With PBEsol with the coupling to phonons, we obtain for trigonal PdTeSe (P-3m1) an electronic specific heat coefficient γ of 4.96 mJ/(mol K²).